Within vdW-DF-cx, BaCoBi2 (Cmcm) (FM ordering) (remark: doubtful: it includes the strain energy of another functional's geometry) is found to have a formation enthalpy of -0.33 eV per atom.